Simulation summary

H/Ru(0001) (1 ML, fcc hollow), surface Ru atom (bonded to 2 H and 9 Ru, and to O of the adsorbate; level with the adsorbate-free surface's top heavy atom; one of 3 alike) beside reacted acetone (turned into C3H7O (with H from the slab, on Ru)), adsorbate coverage of 0.99 per nm² / r2SCAN on r2SCAN+rVV10 geometries (remark: other products may be lower) / Bader charge of Ru (ground state): 0.30 e / Bader charge of Ru (with the core hole, counting its charge): -0.03 e